DFT results

DFT-HSE06 predicts that Ba2InLaSe4(111) in No. 10 (terminated by Se over Ba2LaInSe2, from the bulk band edges) has a valence band maximum below the vacuum level of 3.42 eV.
r²SCAN+U predicts that La2MgMoO6(1-11) in No. 2 (terminated by 2 O over O, from the bulk band edges) has a valence band maximum below the vacuum level of 4.74 eV.
DFT-HSE06 predicts that F4HKOTe(001) in No. 4 (terminated by O over HF, from the bulk band edges) has a valence band maximum below the vacuum level of 8.34 eV.
DFT-r2SCAN predicts that the (001) surface of Bi6MgNb3O18 in P1 (ending in 2 O over 2 Bi, from the bulk band edges) has a valence band maximum below the vacuum level of 5.41 eV.